## Ge₃Te₄ (No. 166)
r2SCAN results
remark: doubtful: it includes the strain energy of another functional's geometry
formation enthalpy: -0.01 eV/atom